Calculated properties

## B at the Σ17 (410)[001] symmetric tilt grain boundary in fcc Cu, most stable site, one solute atom per 0.79 nm²
DFT-r2SCAN results
smallest B-Cu spacing around the B solute: 2.11 angstrom
net atomic charge of the B solute (Bader): -0.35 e
Voronoi cell volume of the B solute: 8.3 Å^3